Computed values

formula, symmetry, method, volume [Å³ per atom]
Al2InScN4, "R-3m, No. 166", SOGGA, 10
ZnNiLu2Si2, "Pmm2, No. 25", DFT (r2SCAN), 17